Calculations on PdTeSe (No. 156) with GGA-PBEsol yield a cell volume per atom of 21.4 A^3/atom. With CHGNet 0.3.0 (machine-learned potential), we obtain for ordered Hf0.5Ti0.5Si (No. 26) (superlattice period 1 + 1) a cell volume per atom of 16.2 A^3/atom. With PET-OMat-S (machine-learned potential), we obtain for BaPd2As2 (No. 12) a cell volume per atom of 21.7 A^3/atom. Calculations on WMoS4 (P-6m2) with GFN1-xTB (tight binding) (remark: doubtful: it relaxed to a cell whose proportions differ from the given one's by over 8%) yield a cell volume per atom of 17.3 A^3/atom.